First-principles data

With r2SCAN, we obtain for the (110) surface of MgZrPdCu (space group F-43m) (13.6 Å film) a mean distance to the nearest neighbour of 2.707 Å, a distance between the film's outermost nuclei of 11.50 Å and a shortest distance between two atoms of 2.629 Å.

Calculations on a substitutional Sb impurity at the Hg site in In4HgSeTe2 (space group P2/m) (on 1 of 4 sublattice sites) with r2SCAN+SOC yield a density of states within about 0.4 eV of the Fermi level of 0.341 states/eV per atom.

Calculations on the (0001) surface of Ba3MnN3 (space group P63/m) (5.4 Å film) with optPBE-vdW yield a magnetic moment of 0.04 μB/atom.

Calculations on Hf3TaPt4Si4 (space group Pm) with PET-OMAD-S (machine-learned potential) yield a bulk modulus of 197 GPa.